Mg3PdPt4 (space group Pbam) | r²SCAN | total magnetic moment per atom 0.00 μB per atom
HgU2O7 (space group R-3m) | r2SCAN+rVV10 | total magnetic moment per atom 0.00 μB per atom